La at the Σ9 (221)[1-10] symmetric tilt grain boundary in bcc Mo (one solute atom per 0.89 nm²) was studied in DFT (r2SCAN) (remark: only its sign was checked against measurements), where its Rice-Wang change in the work of separation per solute atom (negative if embrittling) (solute left where the cleavage finds it) equals -1.39 eV and its change in the work of separation per area (solute left where the cleavage finds it) equals -0.25 J/m².

Within hybrid DFT (HSE06), H_i near the SiO$_{2}$/Al$_{0.25}$Ga$_{0.75}$N interface, both polar faces of Al$_{0.25}$Ga$_{0.75}$N (4.8 Å into the Al0.25Ga0.75N from interface 2, the N face, (000-1), of Al0.25Ga0.75N against SiO2, bonded to 1 N at charge +1, bonded to 3 Al at charge -1) (remark: one site in one model; this method missed its lab check; includes rebonding) is found to have a mass-weighted displacement ΔQ between the charge states (+1/-1) of 7.4 amu^½ Å.